compound  space group  method  result
Rh$_{8}$Zn$_{5}$B$_{4}$  Cmmm, #65  r²SCAN  C11 345 GPa; C12 162 GPa; C13 142 GPa; C22 308 GPa; C23 146 GPa; C33 413 GPa
Y$_{2}$IrIn$_{8}$  P4/mmm, #123  r²SCAN  ΔE$_{f}$ -0.50 eV per atom
Ca$_{3}$Pd$_{7}$As$_{4}$  C2/m, #12  r²SCAN  orbital-resolved DOS at E$_{F}$ for Ca 3d (eV⁻¹ per Ca atom) 0.24; orbital-resolved DOS at E$_{F}$ for Pd 4d (eV⁻¹ per Pd atom) 0.37; orbital-resolved DOS at E$_{F}$ for As 4s (eV⁻¹ per As atom) 0.042; orbital-resolved DOS at E$_{F}$ for As 4p (eV⁻¹ per As atom) 0.57
Ba$_{2}$Al$_{3}$Si  Pmm2, #25  r²SCAN  Ba 5p electron count per atom (filled states) 6.0; occupied Ba 5p band center relative to the Fermi level -13.72 eV; Al 3p electron count per atom (filled states) 2.6; occupied Al 3p band center relative to the Fermi level -2.05 eV; Si 3p electron count per atom (filled states) 3.4; occupied Si 3p band center relative to the Fermi level -2.35 eV
Li$_{2}$SnGeBr$_{6}$  R3, #146  HSE06  theoretical smallest direct band-gap energy E$_{g}$,dir 3.75 eV; theoretical band gap with SOC 3.55 eV; theoretical SOC-corrected minimum direct gap 3.59 eV
Cu$_{3}$CdFe$_{4}$O$_{12}$  Im$\bar{3}$, #204  r2SCAN+U  ⟨q$_{Bader}$⟩(Cu) 1.30 e; ⟨q$_{Bader}$⟩(Cd) 1.38 e; ⟨q$_{Bader}$⟩(Fe) 1.96 e; ⟨q$_{Bader}$⟩(O) -1.09 e
C$_{8}$H$_{4}$N$_{4}$S$_{2}$  P2$_{1}$/c, #14  r2SCAN+rVV10  electron effective mass m$_{e}$* along the b direction 1.4 m_e; effective mass of electrons normal to the (100) plane 1.8 m_e; effective mass of electrons along the crystallographic c axis 4.6 m_e
Cs2Mg(SeO3)2  R-3m  r²SCAN  ⟨q$_{Bader}$⟩(Cs) 0.87 e; ⟨q$_{Bader}$⟩(Mg) 1.78 e; ⟨q$_{Bader}$⟩(Se) 1.97 e; ⟨q$_{Bader}$⟩(O) -1.24 e
C$_{7}$H$_{13}$BCl$_{3}$NTi  P2$_{1}$, #4  r2SCAN+rVV10 shifted to the HSE06 gap  n$_{∞}$ 1.77; high-frequency dielectric constant 3.14; refractive index n (λ = 589 nm) 1.83; Δn (long-wavelength limit) 0.048; optical anisotropy Δn (589 nm) 0.069; constringence 15
LiSrBS$_{3}$  Pnma, #62  r2SCAN shifted to the HSE06 gap  n$_{∞}$ 2.11; high-frequency dielectric constant 4.44; refractive index n (λ = 589 nm) 2.18; Δn (long-wavelength limit) 0.129; optical anisotropy Δn (589 nm) 0.155; constringence 19
Na$_{2}$NiH$_{6}$  Fm$\bar{3}$m, #225  r²SCAN  Ni–H nearest-neighbor distance 1.49 Å; Na–H nearest-neighbor distance 2.50 Å
NaAu$_{2}$Ga$_{4}$  Pnma, #62  r²SCAN  average QTAIM atomic volume of Na 9.6 Å^3; average QTAIM atomic volume of Au 27.0 Å^3; average QTAIM atomic volume of Ga 17.5 Å^3